Simulation summary

Compound, System, Method, Remark, "Thermodynamic transition level (+1/-1) below EC (most favorable site per charge state, only hydride configurations at q = -1) [eV]", "Trap depth below EC of the (+1/-1) level, with the energetically preferred site taken for each charge [eV]"
interstitial H in amorphous In-Ga-O with an In/Ga atomic ratio of 3/1, "structure 3, 180 atoms per cell", HSE06 (relaxed in HSE06), a learned potential made the glass; not checked against measurements; the RPA puts such levels lower in energy, -1.25, -0.97